Computed values

A freestanding (100) thin film (t = 1.03 nm) of OsSi [#221] (conduction along [010] at 300 K, decomposed by atomic-sphere projection, 7 layers of atoms, each face ending in silicon) was studied in r2SCAN (remark: magnetic here, unlike the bulk, perhaps spuriously; functionals differ widely on its moments), where its fraction of the ballistic conductance carried by layer 1 from the top (Si) equals 13.3 %, its fraction of the ballistic conductance carried by layer 2 from the top (Os) equals 22.5 %, its fraction of the ballistic conductance carried by layer 3 from the top (Si) equals 5.1 % and its fraction of the ballistic conductance carried by layer 4 from the top (Os) equals 18.3 %.